DFT results

crystal, symmetry, method, remark, relative energy vs. the Immm polymorph [meV per atom]
Mo1 Ti3, "Cmcm, orthorhombic", rVV10, doubtful: it includes the strain energy of another functional's geometry, 16.26